formula; space group; functional; result
orthorhombic MgInNO; Pmc2_1, #26; mBJ; mean electron mass 0.27 m_e
orthorhombic LiSb3O4Cl2; Amm2, #38; vdW-DF3-opt2; volume 16 Å³/atom
orthorhombic BaAu2SnSe4; I222, #23; hybrid DFT (HSE06); energy of formation -0.8 eV/atom
trigonal PbZnSSe; P3m1, #156; PET-OMat-S (machine-learned potential); bulk modulus 45 GPa